Computed values

Calculations on a Cl atom (in AlCl2; bonded to Al, and to Hf of the surface) of reacted AlCl3 (split into AlCl2 (on Hf and O) and Cl (on Hf)) on bare, unpassivated (001) surface of the monoclinic polymorph of HfO₂ (0.95 nm⁻² coverage) with r2SCAN+rVV10 (remark: the surface is metastable, as it has a lower form; other products may be lower) yield a bond length Cl-Al of 2.23 Å, a bond length Cl-Hf (to the surface) of 2.74 Å and a height above the adsorbate-free surface's top heavy atom of 1.3 Å. With r2SCAN+rVV10, we obtain for a Cl atom (in CH3AlCl; bonded to Al, and to Si of the surface) of reacted AlMe2Cl (split into CH3AlCl (on Ge and Si) and CH3 (on Si)) on clean, dimerized Si₀.₅Ge₀.₅(100) with p(2x2) dimer buckling (0.82 nm⁻² coverage) (remark: one random arrangement of the alloy; other products may be lower) a bond length Cl-Al of 2.24 Å, a bond length Cl-Si (to the surface) of 2.44 Å and a height above the adsorbate-free surface's top heavy atom of 1.4 Å.